Computed values

## Ta$_{3}$Mo$_{7}$ [C2/m]
r2SCAN results
resistivity times mean free path along worst axis: 9.31 ×10⁻¹⁶ Ω m²